Simulation summary

[r²SCAN+rVV10 with HSE06 band edges] tetragonal Pr2O2Te(103) on cubic Ge(110), coincidence cell 3 (remark: 4f levels left out): valence-band offset (film minus the substrate) = -0.779 eV, conduction-band offset (film minus the substrate) = 0.797 eV
[r²SCAN+rVV10 with HSE06 band edges] tetragonal PrOBr(001) on hexagonal WSe2(0001) (remark: 4f levels left out): valence-band offset (film minus the substrate) = -2.68 eV, conduction-band offset (film minus the substrate) = 1.28 eV
[HSE06] Ruddlesden-Popper barium orthostannate in I4/mmm: calculated band-gap energy = 4.4 eV
[r²SCAN+rVV10] fcc Rh(111) grown on SiO2(101) [P4_12_12]: shortest interatomic distance across the interface = 2.08 Å, interfacial dipole energy = -2.38 eV